DFT results

Crystal  Space group  System  Theory  Remark  Result
Ti$_2$CoCu  Fm$\bar{3}$m  -  HSE06  -  density of electronic states g(E) within roughly 0.2 eV on either side of the Fermi level 0.600 states/eV per atom; average Fermi velocity 2.831 10⁵ m/s
BaPtAl2  R3m  -  rMS-RPBEl  -  density of electronic states g(E) within roughly 0.2 eV on either side of the Fermi level 0.733 states/eV per atom; average Fermi velocity 3.431 10⁵ m/s
BaAgSn  P4/nmm  (100) surface plane, 4.9 Å slab  r²SCAN  doubtful  density of electronic states g(E) within roughly 0.2 eV on either side of the Fermi level 0.461 states/eV per atom
Y$_2$CuAl$_3$  P3m1  (11$\bar{2}$0) surface plane, 6.6 Å slab  HISS  -  density of electronic states g(E) within roughly 0.2 eV on either side of the Fermi level 0.495 states/eV per atom
Sr$_3$Pd$_2$Sn$_3$  C2/m  (010) surface plane, 4.7 Å slab  PBEsol  doubtful  density of electronic states g(E) within roughly 0.2 eV on either side of the Fermi level 0.468 states/eV per atom
Mg7In2Ga2  C2/m  (100) surface, 6.8 Å film  r²SCAN  -  density of electronic states g(E) within roughly 0.2 eV on either side of the Fermi level 0.403 states/eV per atom
WMnFeAl  F$\bar{4}$3m  -  r²SCAN  -  density of electronic states g(E) within roughly 0.2 eV on either side of the Fermi level 0.142 states/eV per atom; Voigt–Reuss–Hill shear modulus 164.9 GPa; modulus of elasticity (Hill average) 409.7 GPa; elastic modulus C$_{11}$ 477.8 GPa; elastic modulus C$_{12}$ 158.6 GPa; elastic modulus C$_{44}$ 168.5 GPa
SrMg$_2$PtGa  -  (100)-oriented film, roughly 9 Å in thickness, outermost Ga sites occupied by Al  PBEsol  -  density of electronic states g(E) within roughly 0.2 eV on either side of the Fermi level 0.546 states/eV per atom
SrAu$_3$Sn$_2$  C2/m  (110) surface plane, 9.2 Å slab  r2SCAN+SOC  -  density of electronic states g(E) within roughly 0.2 eV on either side of the Fermi level 0.323 states/eV per atom
Ti$_2$ZnGe$_3$  Amm2  (010) surface plane, 3.7 Å slab  AM05  -  density of electronic states g(E) within roughly 0.2 eV on either side of the Fermi level 0.926 states/eV per atom
Hf$_2$Rh$_2$Au  P4/mbm  (100) surface plane, 3.7 Å slab  r²SCAN  -  density of electronic states g(E) within roughly 0.2 eV on either side of the Fermi level 0.856 states/eV per atom
Sc$_2$Co$_2$Si  C2/c  (100) surface plane, 12.7 Å slab  LDA  -  density of electronic states g(E) within roughly 0.2 eV on either side of the Fermi level 0.935 states/eV per atom
Rh$_3$Sn  Pm$\bar{3}$m  (111) surface plane, 11.3 Å slab  HSE06  -  density of electronic states g(E) within roughly 0.2 eV on either side of the Fermi level 0.480 states/eV per atom
SrZn$_2$Sn$_2$  P2$_1$/m  (010) surface plane, 9.0 Å slab  LDA  -  density of electronic states g(E) within roughly 0.2 eV on either side of the Fermi level 0.325 states/eV per atom
AuZn2Ga  -  (110) film, about 7 Å thick  HSE06  -  density of electronic states g(E) within roughly 0.2 eV on either side of the Fermi level 0.228 states/eV per atom
TiPdAu  I4mm  -  OFR2  -  density of electronic states g(E) within roughly 0.2 eV on either side of the Fermi level 0.487 states/eV per atom; average Fermi velocity 3.844 10⁵ m/s
NbGa  I4$_1$/amd  (001) surface plane, 14.8 Å slab  r2SCAN+D3(BJ)-ATM  -  density of electronic states g(E) within roughly 0.2 eV on either side of the Fermi level 0.615 states/eV per atom
L12 VCo$_3$  -  (311) surface plane, 5.2 Å slab  r²SCAN  doubtful  density of electronic states g(E) within roughly 0.2 eV on either side of the Fermi level 0.874 states/eV per atom; electron spin polarization in an energy window around E$_F$ -53.05 %; largest atomic spin magnetic moment 2.147 μ_B
WCuAl  P3$_1$12  (0001) surface plane, 6.4 Å slab  r2SCAN+SOC  -  density of electronic states g(E) within roughly 0.2 eV on either side of the Fermi level 0.673 states/eV per atom
TaRhGe  Pnma  (010) surface plane, 5.7 Å slab  TASK  -  density of electronic states g(E) within roughly 0.2 eV on either side of the Fermi level 0.512 states/eV per atom
Ba$_2$YMoO$_6$  Fm$\bar{3}$m  (110) surface plane, 8.8 Å slab  PBEsol  -  density of electronic states g(E) within roughly 0.2 eV on either side of the Fermi level 0.452 states/eV per atom
Hf2TiNbN4  I-4m2  (100) surface, 4.4 Å film  r²SCAN  -  density of electronic states g(E) within roughly 0.2 eV on either side of the Fermi level 0.443 states/eV per atom
Sr$_3$Mg$_2$  P4/mmm  -  AM05  -  density of electronic states g(E) within roughly 0.2 eV on either side of the Fermi level 0.888 states/eV per atom; Voigt–Reuss–Hill shear modulus 12.97 GPa; modulus of elasticity (Hill average) 32.55 GPa; elastic modulus C$_{11}$ 32.89 GPa; elastic modulus C$_{12}$ 14.65 GPa; elastic modulus C$_{13}$ 17.94 GPa
SrAl  P6$_3$/mmc  (10$\bar{1}$0) surface plane, 11.6 Å slab  MS-PBEl  -  density of electronic states g(E) within roughly 0.2 eV on either side of the Fermi level 0.814 states/eV per atom
Sc2S  P63/mmc  (10-10) surface, 11.9 Å film  HSE06  -  density of electronic states g(E) within roughly 0.2 eV on either side of the Fermi level 0.659 states/eV per atom
Mo$_3$Al$_8$  C2/m  (100) surface plane, 13.5 Å slab  r²SCAN  -  density of electronic states g(E) within roughly 0.2 eV on either side of the Fermi level 0.398 states/eV per atom
NiSn$_4$  P4/nbm  (100) surface plane, 9.4 Å slab  PBEsol  -  density of electronic states g(E) within roughly 0.2 eV on either side of the Fermi level 0.471 states/eV per atom
Ti$_4$GaGeN$_2$  P$\bar{6}$m2  (11$\bar{2}$0) surface plane, 4.5 Å slab  vdW-DF3-opt1  -  density of electronic states g(E) within roughly 0.2 eV on either side of the Fermi level 0.804 states/eV per atom
Hf$_4$InC$_2$Sb  -  (11$\bar{2}$0)-oriented film, around 8 Å in thickness, indices relative to the ordered structure's axes, outermost Sb exchanged for As  r²SCAN  -  density of electronic states g(E) within roughly 0.2 eV on either side of the Fermi level 0.464 states/eV per atom
Mn$_2$ZnGa  Fm$\bar{3}$m  (110) surface plane, 8.3 Å slab  LDA  -  density of electronic states g(E) within roughly 0.2 eV on either side of the Fermi level 0.827 states/eV per atom; largest atomic spin magnetic moment 3.505 μ_B
CaZn$_4$Al$_2$  I4/mmm  (101) surface plane, 8.2 Å slab  r²SCAN  doubtful  density of electronic states g(E) within roughly 0.2 eV on either side of the Fermi level 0.415 states/eV per atom
AgZn$_4$  C2/m  (110) surface plane, 10.5 Å slab  vdW-DF-cx  -  density of electronic states g(E) within roughly 0.2 eV on either side of the Fermi level 0.305 states/eV per atom